crystal, space group, case, theory, remark, result
AlN, "P63mc, #186", "N primary knock-on atom (PKA), wurtzite lattice, 4 Al nearest neighbours, simulation cell of 192 atoms at 0 K, initial velocity at roughly 3° to [10-10] and 59° to the direction towards a bonded neighbour, along a line passing 0.5 Å from the Al atom 3.6 Å in front, a single 15.7 eV recoil event", RPBE on r2SCAN geometries, not checked against measurements, energy stored in the relaxed damage 9.01 eV
4H-SiC, -, "C_i–O_i pair, 4H polytype, charge +1, Cs symmetry, local vibrational mode: the 2nd highest of 4, shared by the defect's C and O", r²SCAN, -, share of the mode's kinetic energy (on the defect's C) 0.46; share of the mode's kinetic energy (on a C 1.47 Å from the defect's O) 0.34; share of the mode's kinetic energy (on the defect's O) 0.10; share of the mode's kinetic energy (on a Si 1.72 Å from the defect's C) 0.06; angle of the motion from the c axis (for the defect's C) 77 degrees
aluminum-containing [1-10] symmetric tilt boundary Σ11(332) in bcc molybdenum, -, "solute in place of Mo, solute density per area 1.07 nm⁻²", r²SCAN, -, "shortest Al-Mo distance 2.55 Å; Bader charge of the Al solute 1.05 e; expansion normal to the boundary, relative to the clean one -0.02 Å"
Fe(CO)5 on α-cristobalite SiO2(101) with 4.9 single silanols per nm², -, "molecular adsorption, coverage 0.61 nm⁻²", ωB97M-V//r2SCAN+rVV10, the same calculation in r2SCAN+rVV10 missed its lab check, adsorption energy (negative if bound) -0.55 eV
gas-phase dissociative ionization e⁻ + iPr-fmd → (CH3)2CHNCH + NiPr⁺ (rearranged) + 2 e⁻, -, "parent molecule: the neutral radical of the N,N'-diisopropylformamidinato ligand", CCSD(T)//ωB97X-D3(BJ), not checked against measurements, thermochemical threshold energy at 0 K 10.13 eV
gas-phase dissociation HfH(NMe2)2 → HfH(NMe2) + NMe2, -, -, PBE0-D3(BJ)//ωB97X-D3(BJ), not checked against measurements; the spin-orbit correction may lower a closed shell slightly too much, bond dissociation energy at 0 K 4.00 eV
the gas-phase oxidative addition Ru(PhEt) + CH3CH2I → Ru(C2H5)(PhEt)I, -, PhEt: ethylbenzene, ωB97X-D3(BJ) (ωB97X-V for some structures), -, reaction entropy at 298 K and 1 bar -208.2 J/(mol K); zero-point contribution to the reaction enthalpy 8.3 kJ/mol
Ga in place of one Si atom in the top plane of the Si-terminated hexagonal MoSi2(10-11) surface, -, -, r2SCAN+rVV10 on rescaled rev-vdW-DF2 geometries, the same calculation in rev-vdW-DF2 missed its lab check on pure metals, "substitution energy (Ga taken from gaseous GaH3 minus 3/2 H2, Si returned to solid Si) -1.42 eV; segregation energy (from the like site 4.5 Å deep, negative if this site is favored) -0.34 eV"
gaseous GaCl2(NEtMe), -, name: dichloro(ethylmethylamido)gallium, PBE0-D3(BJ)//ωB97X-D3(BJ), -, vertical ionization energy 8.55 eV
gaseous ClF3⁺, -, "doublet, cation of: chlorine trifluoride", ωB97X-D3(BJ), -, Hirshfeld charge on the Cl atom 0.81 e; least positive Hirshfeld charge on one F atom 0.04 e; most positive Hirshfeld charge on one F atom 0.10 e; Hirshfeld spin population on the Cl atom 0.47; lowest Hirshfeld spin population on one F atom 0.05; highest Hirshfeld spin population on one F atom 0.24
"freestanding Hf0.5Zr0.5O2 membrane with (110) faces and 4 cation layers, derived from the polar oIII polymorph (Pca2_1)", -, "clean slab, c as the polar axis, Hf layers alternating with Zr layers", one-shot HSE06 on r2SCAN+rVV10 orbitals and geometries, not checked against measurements; the k-mesh can miss a band edge, "electron affinity (from the bulk band edge, mean of both faces) 1.10 eV"
amorphous oxide with a metal composition of In:Ga:Zn = 4:2:3, -, "Zn atom (bonded to 3 O; to 4 O without the defect; 1.92 Å from the defect) at an O vacancy (charge 0; the missing O was bonded to 1 In, 1 Ga and 2 Zn; nearest metals Ga at 1.7 Å, Zn at 1.9 Å, Zn at 2.0 Å, In at 2.9 Å and Ga at 3.2 Å)", r²SCAN, not checked against measurements; a learned potential made the glass; with the core hole its sign may differ, initial-state Zn 1s binding-energy shift (relative to its element's mean in the defect-free film) 0.83 eV; initial-state Zn 1s binding-energy shift (relative to the same atom without the defect) 0.75 eV
N dangling bond (backed by three Ga) with added F near the interface of Al2O3 on GaN(0001), -, 1.3 Å into the GaN from its (000-1) nitrogen-face interface with Al2O3 (interface 2), HSE06, "one site in one model; the site was built around H, so may be tight; a lower structure may be missing; the passivant doesn't stay bonded at the defect; the defect moves or rebonds away from this site; not checked against measurements", "passivation reaction energy (negative if exothermic) exchanging atoms with F2 molecules (Fermi level at mid-gap of GaN) -1.53 eV; passivation reaction energy (negative if exothermic) from HF, releasing 1/2 H2 (Fermi level at mid-gap of GaN) 1.37 eV"
the Ni vacancy on Si-terminated MnP-type NiSi(101), -, top atoms shifted to the lowest form found in the cut's own cell, RPBE + transition-state theory with r2SCAN vibrations, the same calculation in r2SCAN missed its lab check on pure metals' adatoms; a lower path may exist; may depend on the cell's size; this form of the face wouldn't be stable in equilibrium, log10 of the defect's own diffusion coefficient in cm²/s at 300 °C (across [010]) -17.5
"hydroxylated α-Al2O3(0001), with 15.3 bridging OH per nm²", -, "band of the bend of OH bonded to two Al (the 2nd highest in wavenumber of 3 such; one mode per cell) at the reacting site before the step O-H* + Hf(MeCp)2Me(OMe) → O-Hf(MeCp)2(OMe)* + CH4, 1.4 nm² cell", r2SCAN+rVV10, "such values missed their lab check in r2SCAN+rVV10; less sure, as it couples to atoms that were held", harmonic wavenumber 808 cm-1; harmonic wavenumber with D in place of H 637 cm-1
"initially bare monoclinic HfO2(-111), then modified (O replaced by 2 Br: 0.8 per nm²)", -, "recoil ejection of Br from the surface, kick along the outward normal to the Br atom, which has 2 Br-Hf bonds to the surface and lies 0.20 Å below the highest atom, 1.31 nm² cell at 0 K", r2SCAN molecular dynamics, not checked against measurements; the fragment may still share charge with the slab where its flight was stopped, threshold recoil energy 5.86 eV; ratio of the threshold recoil energy to the frozen-atom removal energy 1.14
Σ9 (771)/(-5-57)[1-10] asymmetric tilt grain boundary in diamond-cubic Si, -, -, HSE06, not checked against measurements; a lower structure may exist; may depend on the cell's size, work of separation 2.80 J/m²
InGaZnO4 in the amorphous phase, -, "O atom (bonded to 2 Ga and 1 Zn; 3.14 Å from the defect) at an O vacancy (charge 0; the missing O was bonded to 1 Ga and 3 Zn; nearest metals Zn at 1.7 Å, Zn at 1.8 Å, Ga at 1.8 Å, Zn at 2.6 Å and In at 3.4 Å)", LAK on r2SCAN geometries, such values missed their lab check; a learned potential made the glass, quadrupole coupling C_Q of ¹⁷O 4.11 MHz
Ti(CH3CH(CH3)OH)(CH3CH(CH3)O)2N adsorbed on N/Ti-terminated TiN(100), -, -, optB88-vdW//rev-vdW-DF2, the same calculation in rev-vdW-DF2 missed its lab check, "formation energy (against Ti(s), CH4(g), H2O(g), NH3(g) and H2(g)) 0.26 eV"
the aqueous reaction H2O + SiH3(NHSiH3) → SiH3(NH2) + SiH3(OH), -, "undissociated molecules at 1 mol/L in pure water, no explicit solvent", r2SCAN-D4/SMD//B3LYP-D4, checked against only a few measurements, Gibbs energy of reaction at 25 °C -31.8 kJ/mol
aqueous cleavage of the Si-B bond of Si(OH)3-BH3⁻ (a cluster model of boron-doped silicon) by water, -, "in pure water, 3 extra waters treated explicitly, direct reaction without adduct formation, not the most favorable pathway found", LC-ωPBE-D3(BJ)/SMD//B3LYP-D4, this method missed its lab check, Gibbs energy barrier at 25 °C (largest rise from the reactants or any minimum reached first) 140.8 kJ/mol
gas-phase dissociative ionization e⁻ + HfCl3(dmp) → HfCl3⁺ + dmp + 2 e⁻, -, dmp: 3-dimethylaminopropyl, ωB97M-V//ωB97X-D3(BJ), not checked against measurements, thermochemical threshold energy at 0 K 11.99 eV
the gas-phase dissociative electron attachment e⁻ + TaHF4 → TaHF3⁻ + F, -, -, ωB97M-V//ωB97X-D3(BJ), not checked against measurements, thermochemical threshold energy at 0 K 4.77 eV
rutile TiO2 with 1 Zr for Ti in 8 formula units, -, "(110) film clamped to the lattice of MoO2, space group Cm, the ideal rutile cell's axes a ≤ b", LDA, not checked against measurements; for one orientation of the dopants, lattice constant a 4.743 Å; lattice constant b 4.743 Å; lattice constant c 2.758 Å; volume per formula unit 30.99 Å³; largest deviation of a cell angle from 90° 2.3 degrees